{"compound": "Sr2AlNbO6", "space_group": "I4/m", "system": "neutral Al vacancy, 40-atom cell", "method": "rMS-RPBEl", "remark": "doubtful: the moment doesn't fit the electron count, so bands are partly filled on this k-mesh", "total magnetization of the cell [μB]": 2.572, "largest on-site spin moment [μB]": 0.360}
{"compound": "monoclinic GeS₂Se₄Sn₂", "space_group": "C2/m", "system": "tin-site bismuth, 1 in every 6 substituted", "method": "RS-DDH", "remark": "doubtful", "total magnetization of the cell [μB]": 0.001, "largest on-site spin moment [μB]": 0.000}
{"compound": "orthorhombic NNbO₂Sr", "space_group": "Ima2", "system": "nitrogen-site germanium, 1 in every 6 substituted", "method": "r2SCAN", "remark": "doubtful", "total magnetization of the cell [μB]": 0.500, "largest on-site spin moment [μB]": 0.134}
{"compound": "chalcopyrite MgSiP2", "space_group": "I-42d", "system": "Au substituting for Mg, 1 in 16", "method": "TASK", "total magnetization of the cell [μB]": 0.987, "largest on-site spin moment [μB]": 0.191}
{"compound": "trigonal PbS₂Zn", "space_group": "P3m1", "system": "sulfur-site phosphorus (site 4 of 4), 1 in every 16 substituted", "method": "HSE06+D3(BJ)", "remark": "doubtful", "total magnetization of the cell [μB]": 0.500, "largest on-site spin moment [μB]": 0.049}
{"compound": "rhombohedral As₂Au₃K₃", "space_group": "R3̄m", "system": "gold-site lead, 1 in every 12 substituted", "method": "DD-r²SCANH", "remark": "doubtful", "total magnetization of the cell [μB]": 0.250, "largest on-site spin moment [μB]": 0.160}
{"compound": "ScVF6", "space_group": "Fm-3m", "system": "neutral V-on-Sc antisite, 32-atom cell", "method": "HSE06", "total magnetization of the cell [μB]": 10, "largest on-site spin moment [μB]": 1.888}
{"compound": "orthorhombic FKNb₂O₆Sr", "space_group": "Immm", "system": "neutral oxygen monovacancy (site 2 of 4), 44-atom supercell", "method": "PBEsol", "remark": "doubtful", "total magnetization of the cell [μB]": 0.444, "largest on-site spin moment [μB]": 0.036}
{"compound": "orthorhombic Ba₂O₅Sc₂", "space_group": "Ima2", "system": "neutral scandium monovacancy (4-fold site), 36-atom supercell", "method": "r2SCAN", "total magnetization of the cell [μB]": 3, "largest on-site spin moment [μB]": 0.783}
{"compound": "rhombohedral F₆InMo", "space_group": "R3̄", "system": "molybdenum-site niobium, 1 in every 4 substituted", "method": "PBEsol", "remark": "doubtful: two programs disagree under PBEsol", "total magnetization of the cell [μB]": 11}
{"compound": "monoclinic BaC₂", "space_group": "C2/c", "system": "barium-site cesium, 25% Cs doping", "method": "r2SCAN", "total magnetization of the cell [μB]": 1, "largest on-site spin moment [μB]": 0.079}
{"compound": "rhombohedral F₆NiSn", "space_group": "R3̄", "system": "tin-site indium, 1 in every 4 substituted", "method": "r2SCAN", "total magnetization of the cell [μB]": 9, "largest on-site spin moment [μB]": 1.941}
{"compound": "LiNbO3-type MgO₃Ti", "space_group": "R3c", "system": "titanium-site strontium, 1 in every 8 substituted", "method": "PBEsol+U", "total magnetization of the cell [μB]": 2, "largest on-site spin moment [μB]": 0.505}
{"compound": "columbite-type O₂Sn", "system": "tin-site molybdenum, 1 in every 8 substituted", "method": "r²SCAN+D3(BJ)", "total magnetization of the cell [μB]": 2, "largest on-site spin moment [μB]": 1.225}
{"compound": "ferroelectric LiO₃Ta", "space_group": "R3c", "system": "lithium-site selenium, 1 in every 8 substituted", "method": "r²SCAN+D3(BJ)", "total magnetization of the cell [μB]": 1, "largest on-site spin moment [μB]": 0.397}
{"compound": "tetragonal O₄SnSr₂", "space_group": "P4₂/ncm", "system": "tin-site phosphorus, 1 in every 4 substituted", "method": "HSEsol", "remark": "doubtful", "total magnetization of the cell [μB]": 0.500, "largest on-site spin moment [μB]": 0.109}